Simulation summary

Crystal; System; Theory; Spin magnetic moment within the atom-centered spheres of the SiF at 7.44 fs into the trajectory [μ_B]; Spin magnetic moment within the atom-centered spheres of the SiF at 17.27 fs into the trajectory [μ_B]; Spin magnetic moment within the atom-centered spheres of the SiF at 28.75 fs into the trajectory [μ_B]; Spin magnetic moment within the atom-centered spheres of the SiF at 40.65 fs into the trajectory [μ_B]; Spin magnetic moment within the atom-centered spheres of the SiF at 55.91 fs into the trajectory [μ_B]; Spin magnetic moment within the atom-centered spheres of the SiF at 71.71 fs into the trajectory [μ_B]
(101) surface of α-cristobalite (SiO2) with 4.9 F nm⁻²; recoil ejection of SiF from the surface, kick 50° from the outward normal at a random open azimuth to the group SiF as a whole, which has 3 Si-O bonds to the surface and whose Si lies 1.45 Å below the highest atom, 1.63 nm² cell at 0 K, one trajectory after a recoil of 29.55 eV; r²SCAN molecular dynamics; 0.00; 0.36; 0.02; 0.00; 0.00; 0.02